| compound | space group | case | functional | DOS within ~0.2 eV of E_F [states/eV per atom] |
|---|---|---|---|---|
| tetragonal Au4Ca5In | P4/mmm, #123 | - | WC | 0.664 |
| orthorhombic Cr2GeMo | Ama2, #40 | -1% biaxial strain in the (010) plane | vdW-DF2 | 0.706 |